DFT results

| compound | space group | experimental value | theory | remark | result |
|---|---|---|---|---|---|
| C40H24N6O8Zn2 | P-1, no. 2 | - | r2SCAN+rVV10 shifted to the HSE06 gap | - | static refractive index n(0) 1.89; ε_inf 3.57; optical constant n at 589 nm 1.97; long-wavelength Δn 0.456; refractive-index anisotropy at 589 nm 0.537; Abbe's number 14 |
| KBiCdBr6 | P-31c, no. 163 | - | r2SCAN shifted to the HSE06 gap + SOC | - | static refractive index n(0) 2.02; ε_inf 4.10; optical constant n at 589 nm 2.14; long-wavelength Δn 0.039; refractive-index anisotropy at 589 nm 0.053; Abbe's number 10 |
| FrMo(SO4)2 | P-3 | - | r2SCAN+U shifted to the HSE06 gap | - | static refractive index n(0) 1.68; ε_inf 2.83; optical constant n at 589 nm 1.70; long-wavelength Δn 0.005; refractive-index anisotropy at 589 nm 0.005; Abbe's number 48 |
| Tl2SrPuCl8 | P2/m, no. 10 | - | r2SCAN+rVV10 shifted to the HSE06 gap | - | static refractive index n(0) 2.18; ε_inf 4.74; optical constant n at 589 nm 2.00; long-wavelength Δn 0.155; refractive-index anisotropy at 589 nm 0.071; E_onset (direct absorption, α = 1/μm) 1.01 eV |
| AgCoF4 | P2_1/c, no. 14 | - | r2SCAN+U shifted to the HSE06 gap | - | static refractive index n(0) 2.08; ε_inf 4.31; optical constant n at 589 nm 3.35; long-wavelength Δn 0.566; refractive-index anisotropy at 589 nm 1.635; E_onset (direct absorption, α = 1/μm) 1.93 eV |
| cubic double perovskite Sr2GaSbO6 | - | - | r2SCAN shifted to the HSE06 gap | - | static refractive index n(0) 1.91; ε_inf 3.66; optical constant n at 589 nm 1.95; Abbe's number 36; E_onset (direct absorption, α = 1/μm) 3.80 eV; calculated absorption onset energy minus bandgap 0.84 eV |
| Sb2SeS2 | C2/m, no. 12 | - | r2SCAN+rVV10 shifted to the HSE06 gap | - | static refractive index n(0) 3.42; ε_inf 11.7; optical constant n at 589 nm 4.18; long-wavelength Δn 0.690; refractive-index anisotropy at 589 nm 1.300; E_onset (direct absorption, α = 1/μm) 1.50 eV |
| Ba3ScIrO6 | R-3c, no. 167 | - | r2SCAN shifted to the HSE06 gap | - | static refractive index n(0) 2.16; ε_inf 4.66; optical constant n at 589 nm 2.23; long-wavelength Δn 0.138; refractive-index anisotropy at 589 nm 0.169; Abbe's number 22 |
| Na2NbBr6 | R-3, no. 148 | - | r2SCAN+rVV10 shifted to the HSE06 gap | - | static refractive index n(0) 2.10; ε_inf 4.43; optical constant n at 589 nm 1.80; long-wavelength Δn 0.117; refractive-index anisotropy at 589 nm 0.149; E_onset (direct absorption, α = 1/μm) 1.52 eV |
| MgTiW(PO4)3 | Cc, no. 9 | - | r2SCAN+U shifted to the HSE06 gap | - | static refractive index n(0) 1.79; ε_inf 3.22; optical constant n at 589 nm 1.82; long-wavelength Δn 0.051; refractive-index anisotropy at 589 nm 0.100; E_onset (direct absorption, α = 1/μm) 1.91 eV |
| Sr3Al3TaSi2O14 | P321, no. 150 | - | r2SCAN shifted to the HSE06 gap | - | static refractive index n(0) 1.72; ε_inf 2.96; optical constant n at 589 nm 1.74; long-wavelength Δn 0.018; refractive-index anisotropy at 589 nm 0.019; Abbe's number 56 |
| C7H7IO2 | P2_1, no. 4 | - | r2SCAN+rVV10 shifted to the HSE06 gap | - | static refractive index n(0) 1.84; ε_inf 3.38; optical constant n at 589 nm 1.90; long-wavelength Δn 0.228; refractive-index anisotropy at 589 nm 0.282; Abbe's number 16 |
| Na2Al2ZrS6 | C2/m, no. 12 | - | r2SCAN shifted to the HSE06 gap | - | static refractive index n(0) 2.36; ε_inf 5.58; optical constant n at 589 nm 2.52; long-wavelength Δn 0.228; refractive-index anisotropy at 589 nm 0.318; E_onset (direct absorption, α = 1/μm) 2.79 eV |
| lanthanum orthoborate | Ama2, no. 40 | LaBO3 (Pnma): refractive index 1.882 (at 589 nm, greatest principal value) | r2SCAN shifted to the HSE06 gap | - | static refractive index n(0) 1.77; ε_inf 3.13; optical constant n at 589 nm 1.79; long-wavelength Δn 0.108; refractive-index anisotropy at 589 nm 0.113; Abbe's number 54 |
| BaAg2Hg2O4 | P4/nbm, no. 125 | - | r2SCAN shifted to the HSE06 gap | - | static refractive index n(0) 2.34; ε_inf 5.46; optical constant n at 589 nm 2.51; long-wavelength Δn 0.157; refractive-index anisotropy at 589 nm 0.231; E_onset (direct absorption, α = 1/μm) 2.68 eV |
| SrAgBeF5 | Cmcm, no. 63 | - | r2SCAN shifted to the HSE06 gap | - | static refractive index n(0) 1.46; ε_inf 2.14; optical constant n at 589 nm 1.47; long-wavelength Δn 0.008; refractive-index anisotropy at 589 nm 0.008; Abbe's number 72 |
| FePoBr6 | P-1, no. 2 | - | r2SCAN+U+rVV10 shifted to the HSE06 gap | - | static refractive index n(0) 2.28; ε_inf 5.22; optical constant n at 589 nm 2.47; long-wavelength Δn 0.164; refractive-index anisotropy at 589 nm 0.180; Abbe's number 8.1 |
| CrTiMoO6 | P4_2nm, no. 102 | - | r2SCAN+U shifted to the HSE06 gap | - | static refractive index n(0) 2.70; ε_inf 7.27; optical constant n at 589 nm 3.23; long-wavelength Δn 0.069; refractive-index anisotropy at 589 nm 0.103; E_onset (direct absorption, α = 1/μm) 1.67 eV |
| Na2PSe2S | C2/m | - | r2SCAN+rVV10 shifted to the HSE06 gap | - | static refractive index n(0) 2.16; ε_inf 4.65; optical constant n at 589 nm 2.26; long-wavelength Δn 0.220; refractive-index anisotropy at 589 nm 0.253; Abbe's number 15 |
| NiSe3O9 | Cc, no. 9 | - | r2SCAN+U shifted to the HSE06 gap | - | static refractive index n(0) 1.86; ε_inf 3.48; optical constant n at 589 nm 1.91; long-wavelength Δn 0.018; refractive-index anisotropy at 589 nm 0.022; Abbe's number 25 |
| TlCa2MnCl8 | P2/m, no. 10 | - | r2SCAN+U+rVV10 shifted to the HSE06 gap | - | static refractive index n(0) 2.11; ε_inf 4.46; optical constant n at 589 nm 1.91; long-wavelength Δn 0.611; refractive-index anisotropy at 589 nm 0.505; E_onset (direct absorption, α = 1/μm) 1.00 eV |
| Ra4CaCu2O6(CO3) | Amm2 | - | r2SCAN shifted to the HSE06 gap | Its Cu is formally divalent, but has no moment here. Opposed spins weren't tried, and may lie lower and have a far wider gap, so this state and its values may be false | static refractive index n(0) 1.95; ε_inf 3.81; optical constant n at 589 nm 2.03; long-wavelength Δn 0.099; refractive-index anisotropy at 589 nm 0.146; E_onset (direct absorption, α = 1/μm) 2.32 eV |
| CuMnInTe3 | Cm, no. 8 | - | r2SCAN+rVV10 shifted to the HSE06 gap | - | static refractive index n(0) 2.97; ε_inf 8.83; optical constant n at 589 nm 3.57; long-wavelength Δn 0.099; refractive-index anisotropy at 589 nm 0.482; E_onset (direct absorption, α = 1/μm) 1.64 eV |
| FrInO2 | I-42d, no. 122 | - | r2SCAN shifted to the HSE06 gap | - | static refractive index n(0) 1.89; ε_inf 3.56; optical constant n at 589 nm 1.95; long-wavelength Δn 0.036; refractive-index anisotropy at 589 nm 0.035; Abbe's number 17 |